Computed values

1. Li₃Ga₂ intermetallic (space group No. 166), (0001) surface, 9.2 Å film: r²SCAN vacuum work function 4.28 eV
2. HfZrSi2 (space group Pmc21), (010) surface, 15.7 Å film: r²SCAN vacuum work function 3.90 eV
3. InZrCN (space group No. 123), (110) surface, 4.6 Å film: PBE vacuum work function 3.78 eV
4. ordered NiSb₀.₅As₀.₅ (space group No. 187), (112̄0) surface, 5.6 Å film: r²SCAN vacuum work function 4.77 eV